Computed values

body-centered cubic Mo by rev-vdW-DF2 => bulk modulus K 266 GPa [measured: bulk modulus 267 GPa (isothermal, pressure derivative fixed from ultrasonics, diamond anvil cell XRD)]
rutile (O₂Ti), +1.5% (001) biaxial strain by MACE-MPA-0 (machine-learned potential) => E(ε) − E(0) 4.735 meV per atom, mean in-plane normal stress in the tension-positive convention 4.616 GPa
C₆PbSi₅ (space group P3m1, #156) by PET-OMat-S (machine-learned potential) => formation energy 0.18 eV atom⁻¹
ordered W₀.₅Mo₀.₅ (space group Ama2, #40) by EAM (force field) => atomic volume 16.6 A^3/atom
GaSb₃Se₄Te₂, 2D form, under an in-plane biaxial strain of +6% by DFT-PBE => softest optical mode frequency at q = 0 (negative if unstable) 26.13 cm⁻¹
O₃S₃Sb₄ (space group C2, #5) by PBE+D3 => directionally averaged hole effective mass (harmonic mean) 0.906 m0
AsBrCaMn (space group Pmm2, #25) by PET-OMat-S (machine-learned potential) (remark: not the ground state; without LO-TO splitting) => ω_max(Γ) 288 cm⁻¹
CuPt-ordered In₀.₅Al₀.₅P (space group R3m, #160), -4.5% (0001) biaxial strain by PBEsol+D3(BJ) => E(ε) − E(0) 49.95 meV per atom, mean in-plane normal stress in the tension-positive convention -8.230 GPa
O₂Sn (space group C2, #5), (001) biaxial strain, ε∥ = +2%, ε⊥ = 0 by DFT-PBEsol (remark: doubtful) => directionally averaged hole effective mass (harmonic mean) 6.589 m0
HfO2 (space group P42/nmc) by PBE0 => computed minimum vertical band gap 7.147 eV [measured: HfO2 (phase not stated): smallest direct gap 5.9 eV]
MoNbTe₄ (space group P6̄m2, #187) by rVV10 => crystallographic density Dx 7.125 g/cm^3, average nearest-neighbor distance 2.804 angstrom, lattice constant a 3.691 angstrom, c-axis length 13.81 angstrom, ⟨dNN⟩ (Te site, 3-fold coordination) 2.804 angstrom
ordered Hf₀.₂Zr₀.₄Ti₀.₄N (space group I4/mmm, #139) by DFT-PBE => atomic volume 11.2 A^3/atom
Pt2Zn3 (space group P63/mmc) by PET-OMat-S (machine-learned potential) => shear modulus (VRH average) 18.32 GPa, Young's modulus (Voigt–Reuss–Hill average) 51.97 GPa, C11 108.5 GPa, C12 92.43 GPa, C13 101.6 GPa, C33 193.1 GPa
ordered Ba₀.₅Ca₀.₅ZrO₃ (space group P4/mmm, #123) by DFT-PBE (remark: doubtful: it includes the strain energy of another functional's geometry) => formation energy -3.19 eV atom⁻¹
Ba2SrHf3O9 (space group Cmmm) by DFT-PBE (remark: doubtful: it includes the strain energy of another functional's geometry) => formation energy -3.42 eV atom⁻¹
ordered Ga₀.₅Al₀.₅As₀.₅Sb₀.₅ (space group R3m, #160), -1% [0001] uniaxial strain by DFT-PBEsol => avg. transverse strain εT 0.210 %